According to r²SCAN, La2Zn5In3 (space group P-4m2) (remark: doubtful) has a density of states within about 0.2 eV of the Fermi energy of 0.317 states/eV per atom.